Relaxed structures from a DFT study of SiH3SiHSiH3 adsorbed on Si-terminated tetragonal MoSi2(112) precovered with 8.1 Cl per nm²

They can include metastable forms and reference structures, such as a clean host or a free molecule. Learned potentials proposed many of the starting structures, and made any amorphous part.

A slab (Cl10H7Mo24Si63), relaxed in rev-vdW-DF2 with the first 48 atoms held:
104
Lattice="12.8556 0 0 -3.222 9.6417 0 0 0 27.5" pbc="T T F"
Si 3.178 3.18 6
Si 9.606 3.18 6
Si -0.039 6.394 6
Si 6.389 6.394 6
Si 3.172 9.608 6
Si 9.6 9.608 6
Si 5.609 2.397 6.673
Si 12.036 2.397 6.673
Si 2.392 5.611 6.673
Si 8.82 5.611 6.673
Si -0.825 8.825 6.673
Si 5.603 8.825 6.673
Mo 1.581 1.583 7.321
Mo 8.009 1.583 7.321
Mo 4.793 4.797 7.321
Mo 11.22 4.797 7.321
Mo 1.576 8.011 7.321
Mo 8.004 8.011 7.321
Si 3.982 0.769 7.968
Si 10.41 0.769 7.968
Si 0.765 3.983 7.968
Si 7.193 3.983 7.968
Si 3.977 7.197 7.968
Si 10.404 7.197 7.968
Si 3.196 3.199 8.641
Si 9.624 3.199 8.641
Si -0.02 6.413 8.641
Si 6.407 6.413 8.641
Si 3.191 9.627 8.641
Si 9.619 9.627 8.641
Mo 5.597 2.385 9.289
Mo 12.024 2.385 9.289
Mo 2.38 5.599 9.289
Mo 8.808 5.599 9.289
Mo -0.836 8.813 9.289
Mo 5.591 8.813 9.289
Si 1.57 1.571 9.937
Si 7.997 1.571 9.937
Si 4.781 4.785 9.937
Si 11.209 4.785 9.937
Si 1.564 7.999 9.937
Si 7.992 7.999 9.937
Si 4 0.787 10.609
Si 10.428 0.787 10.609
Si 0.784 4.001 10.609
Si 7.212 4.001 10.609
Si 3.995 7.215 10.609
Si 10.423 7.215 10.609
Mo 3.173 3.18 11.2
Mo 9.608 3.195 11.226
Mo -0.014 6.413 11.246
Mo 3.187 9.598 11.234
Mo 9.615 9.621 11.231
Mo 6.387 6.41 11.284
Si 2.42 5.58 11.877
Si 8.813 5.612 11.904
Si -0.813 8.847 11.865
Si 5.597 8.854 11.878
Si -0.806 2.411 11.965
Si 5.614 2.388 11.974
Si 4.794 4.747 12.64
Si 1.584 1.609 12.735
Si 11.217 4.796 12.714
Si 1.584 8.03 12.727
Si 8.029 8.052 12.708
Si 7.987 1.568 12.789
Mo 10.42 7.245 13.124
Mo 4.019 0.803 13.172
Mo 10.467 0.839 13.168
Mo 0.816 4.044 13.164
Mo 7.256 4.026 13.154
Mo 4.007 7.213 13.246
Si 9.621 3.208 13.777
Si 3.2 3.252 13.772
Si -0.16 6.44 13.795
Si 3.211 9.588 13.835
Si 9.616 9.621 13.802
Si 6.527 6.397 13.916
Si 2.095 5.948 14.439
Si 9.007 5.538 14.532
Si 5.869 8.857 14.471
Si -0.862 9.006 14.472
Si 4.766 1.592 15.42
Si 11.211 1.628 15.415
Cl 6.451 3.118 15.415
Cl -0.038 3.22 15.423
Cl 4.91 6.068 15.435
Cl 1.972 6.018 16.524
Cl -0.875 8.731 16.54
Cl 5.693 8.923 16.552
Cl 3.457 2.648 16.718
Cl 9.839 2.61 16.723
Cl 5.654 0.297 16.824
H 8.475 7.381 16.825
Cl 12.163 0.44 16.863
Si 8.843 5.928 16.881
H -0.821 5.545 17.111
H 5.835 5.171 17.906
Si 10.886 5.726 18.041
Si 7.249 4.904 18.29
H 7.475 3.438 18.424
H -1.769 6.954 18.866
H 10.799 4.548 18.954
H 7.516 5.553 19.613

A slab (Cl10H7Mo24Si63), relaxed in rev-vdW-DF2 with the first 48 atoms held:
104
Lattice="12.8556 0 0 -3.222 9.6417 0 0 0 27.5" pbc="T T F"
Si 3.178 3.18 6
Si 9.606 3.18 6
Si -0.039 6.394 6
Si 6.389 6.394 6
Si 3.172 9.608 6
Si 9.6 9.608 6
Si 5.609 2.397 6.673
Si 12.036 2.397 6.673
Si 2.392 5.611 6.673
Si 8.82 5.611 6.673
Si -0.825 8.825 6.673
Si 5.603 8.825 6.673
Mo 1.581 1.583 7.321
Mo 8.009 1.583 7.321
Mo 4.793 4.797 7.321
Mo 11.22 4.797 7.321
Mo 1.576 8.011 7.321
Mo 8.004 8.011 7.321
Si 3.982 0.769 7.968
Si 10.41 0.769 7.968
Si 0.765 3.983 7.968
Si 7.193 3.983 7.968
Si 3.977 7.197 7.968
Si 10.404 7.197 7.968
Si 3.196 3.199 8.641
Si 9.624 3.199 8.641
Si -0.02 6.413 8.641
Si 6.407 6.413 8.641
Si 3.191 9.627 8.641
Si 9.619 9.627 8.641
Mo 5.597 2.385 9.289
Mo 12.024 2.385 9.289
Mo 2.38 5.599 9.289
Mo 8.808 5.599 9.289
Mo -0.836 8.813 9.289
Mo 5.591 8.813 9.289
Si 1.57 1.571 9.937
Si 7.997 1.571 9.937
Si 4.781 4.785 9.937
Si 11.209 4.785 9.937
Si 1.564 7.999 9.937
Si 7.992 7.999 9.937
Si 4 0.787 10.609
Si 10.428 0.787 10.609
Si 0.784 4.001 10.609
Si 7.212 4.001 10.609
Si 3.995 7.215 10.609
Si 10.423 7.215 10.609
Mo 3.164 3.178 11.2
Mo 9.609 3.189 11.226
Mo 6.403 6.407 11.247
Mo 3.183 9.61 11.227
Mo 9.607 9.623 11.238
Mo -0.017 6.404 11.265
Si 8.822 5.609 11.892
Si -0.802 8.841 11.87
Si 5.621 8.836 11.865
Si 5.586 2.415 11.969
Si 12.024 2.398 11.975
Si 2.396 5.597 11.994
Si 1.59 1.616 12.7
Si 7.99 1.598 12.713
Si 11.232 4.816 12.734
Si 1.619 8.019 12.689
Si 4.768 4.781 12.78
Si 8.012 8 12.765
Mo 10.424 7.237 13.112
Mo 4.069 7.278 13.143
Mo 4.006 0.8 13.176
Mo 10.425 0.797 13.179
Mo 0.804 4.002 13.223
Mo 7.249 4.023 13.158
Si 6.393 0.006 13.778
Si 3.224 3.243 13.793
Si 9.623 3.195 13.772
Si 6.418 6.37 13.791
Si -0.114 6.55 13.813
Si 9.579 9.622 13.785
Si 9.029 5.51 14.491
Si 5.567 8.993 14.459
Si -0.953 9.07 14.484
Si 1.585 5.445 15.08
Si 4.718 1.581 15.431
Cl -0.168 3.031 15.415
Cl 6.417 3.099 15.395
Cl 3.377 6.549 15.435
Si 11.046 1.509 15.463
Cl -0.964 8.726 16.547
Cl 5.556 8.704 16.535
Cl 9.597 2.471 16.701
H 8.697 7.456 16.705
Cl 5.598 0.282 16.836
Cl 3.433 2.639 16.761
Si 8.755 5.965 16.81
H 5.53 5.515 16.948
Cl 11.974 0.377 16.959
Cl 1.049 5.437 17.079
Si 6.72 5.354 17.831
H -1.413 4.497 17.945
H 6.78 3.965 18.371
Si 10.399 5.437 18.422
H -1.825 6.701 18.906
H 6.603 6.315 18.974
H 9.663 4.8 19.557

A slab (Cl10H7Mo24Si63), relaxed in rev-vdW-DF2 with the first 48 atoms held:
104
Lattice="12.8556 0 0 -3.222 9.6417 0 0 0 27.5" pbc="T T F"
Si 3.178 3.18 6
Si 9.606 3.18 6
Si -0.039 6.394 6
Si 6.389 6.394 6
Si 3.172 9.608 6
Si 9.6 9.608 6
Si 5.609 2.397 6.673
Si 12.036 2.397 6.673
Si 2.392 5.611 6.673
Si 8.82 5.611 6.673
Si -0.825 8.825 6.673
Si 5.603 8.825 6.673
Mo 1.581 1.583 7.321
Mo 8.009 1.583 7.321
Mo 4.793 4.797 7.321
Mo 11.22 4.797 7.321
Mo 1.576 8.011 7.321
Mo 8.004 8.011 7.321
Si 3.982 0.769 7.968
Si 10.41 0.769 7.968
Si 0.765 3.983 7.968
Si 7.193 3.983 7.968
Si 3.977 7.197 7.968
Si 10.404 7.197 7.968
Si 3.196 3.199 8.641
Si 9.624 3.199 8.641
Si -0.02 6.413 8.641
Si 6.407 6.413 8.641
Si 3.191 9.627 8.641
Si 9.619 9.627 8.641
Mo 5.597 2.385 9.289
Mo 12.024 2.385 9.289
Mo 2.38 5.599 9.289
Mo 8.808 5.599 9.289
Mo -0.836 8.813 9.289
Mo 5.591 8.813 9.289
Si 1.57 1.571 9.937
Si 7.997 1.571 9.937
Si 4.781 4.785 9.937
Si 11.209 4.785 9.937
Si 1.564 7.999 9.937
Si 7.992 7.999 9.937
Si 4 0.787 10.609
Si 10.428 0.787 10.609
Si 0.784 4.001 10.609
Si 7.212 4.001 10.609
Si 3.995 7.215 10.609
Si 10.423 7.215 10.609
Mo 3.173 3.18 11.2
Mo 9.608 3.195 11.226
Mo -0.014 6.413 11.246
Mo 3.187 9.598 11.233
Mo 9.616 9.621 11.231
Mo 6.387 6.411 11.284
Si 2.419 5.581 11.877
Si 8.812 5.612 11.905
Si -0.813 8.848 11.865
Si 5.595 8.857 11.88
Si -0.805 2.411 11.966
Si 5.615 2.386 11.975
Si 4.794 4.747 12.637
Si 1.583 1.609 12.738
Si 11.217 4.796 12.711
Si 1.584 8.032 12.725
Si 8.033 8.054 12.7
Si 7.986 1.567 12.793
Mo 10.42 7.245 13.124
Mo 4.018 0.804 13.172
Mo 10.468 0.839 13.169
Mo 0.816 4.046 13.165
Mo 7.255 4.027 13.154
Mo 4.006 7.214 13.245
Si 9.621 3.208 13.776
Si 3.2 3.254 13.771
Si -0.161 6.44 13.794
Si 3.211 9.587 13.838
Si 9.618 9.622 13.802
Si 6.527 6.398 13.918
Si 2.093 5.952 14.44
Si 9.012 5.535 14.532
Si 5.889 8.84 14.471
Si -0.861 9.006 14.472
Si 4.765 1.597 15.419
Si 11.21 1.63 15.416
Cl 6.449 3.122 15.417
Cl -0.041 3.225 15.423
Cl 4.902 6.068 15.432
Cl 1.966 6.027 16.524
Cl -0.874 8.728 16.539
Cl 5.697 8.92 16.55
Cl 9.838 2.611 16.725
Cl 3.451 2.652 16.713
Cl 5.652 0.305 16.827
H 8.488 7.389 16.814
Cl 12.166 0.443 16.863
Si 8.845 5.934 16.878
H -0.823 5.538 17.124
H 5.828 5.16 17.892
Si 10.882 5.725 18.05
Si 7.244 4.925 18.291
H 7.493 3.465 18.457
H -1.773 6.955 18.873
H 10.785 4.55 18.965
H 7.492 5.609 19.602

A slab (Cl10Mo24Si60), relaxed in rev-vdW-DF2 with the first 48 atoms held:
94
Lattice="12.8556 0 0 -3.222 9.6417 0 0 0 27.5" pbc="T T F"
Si 3.178 3.18 6
Si 9.606 3.18 6
Si -0.039 6.394 6
Si 6.389 6.394 6
Si 3.172 9.608 6
Si 9.6 9.608 6
Si 5.609 2.397 6.673
Si 12.036 2.397 6.673
Si 2.392 5.611 6.673
Si 8.82 5.611 6.673
Si -0.825 8.825 6.673
Si 5.603 8.825 6.673
Mo 1.581 1.583 7.321
Mo 8.009 1.583 7.321
Mo 4.793 4.797 7.321
Mo 11.22 4.797 7.321
Mo 1.576 8.011 7.321
Mo 8.004 8.011 7.321
Si 3.982 0.769 7.968
Si 10.41 0.769 7.968
Si 0.765 3.983 7.968
Si 7.193 3.983 7.968
Si 3.977 7.197 7.968
Si 10.404 7.197 7.968
Si 3.196 3.199 8.641
Si 9.624 3.199 8.641
Si -0.02 6.413 8.641
Si 6.407 6.413 8.641
Si 3.191 9.627 8.641
Si 9.619 9.627 8.641
Mo 5.597 2.385 9.289
Mo 12.024 2.385 9.289
Mo 2.38 5.599 9.289
Mo 8.808 5.599 9.289
Mo -0.836 8.813 9.289
Mo 5.591 8.813 9.289
Si 1.57 1.571 9.937
Si 7.997 1.571 9.937
Si 4.781 4.785 9.937
Si 11.209 4.785 9.937
Si 1.564 7.999 9.937
Si 7.992 7.999 9.937
Si 4 0.787 10.609
Si 10.428 0.787 10.609
Si 0.784 4.001 10.609
Si 7.212 4.001 10.609
Si 3.995 7.215 10.609
Si 10.423 7.215 10.609
Mo 3.168 3.176 11.196
Mo 9.602 3.186 11.212
Mo 3.183 9.616 11.231
Mo 9.606 9.614 11.232
Mo -0.026 6.404 11.267
Mo 6.4 6.406 11.251
Si 8.848 5.591 11.847
Si -0.801 8.843 11.866
Si 5.606 8.841 11.868
Si 5.587 2.423 11.973
Si 12.011 2.416 11.978
Si 2.396 5.596 12
Si 1.591 1.612 12.687
Si 7.994 1.613 12.722
Si 1.617 8.027 12.684
Si 7.99 8.025 12.729
Si 4.77 4.779 12.779
Si 11.228 4.798 12.793
Mo 10.425 7.253 13.131
Mo 4.009 0.809 13.178
Mo 10.424 0.8 13.172
Mo 0.822 3.994 13.224
Mo 7.265 4.038 13.185
Mo 4.055 7.279 13.152
Si 6.382 0.017 13.784
Si 12.8 -0.001 13.774
Si 3.221 3.249 13.788
Si 9.645 3.221 13.782
Si 6.365 6.425 13.795
Si -0.113 6.578 13.802
Si 8.792 5.81 14.305
Si -0.98 9.12 14.492
Si 5.519 9.059 14.47
Si 1.513 5.475 15.103
Si 4.72 1.623 15.434
Cl -0.007 2.886 15.408
Si 11.093 1.503 15.451
Cl 6.402 3.156 15.451
Cl 3.336 6.532 15.468
Cl -0.981 8.787 16.549
Cl 5.487 8.76 16.539
Cl 3.414 2.681 16.747
Cl 9.838 2.65 16.73
Cl 5.563 0.31 16.843
Cl 11.902 0.181 16.863
Cl 0.864 5.47 17.067
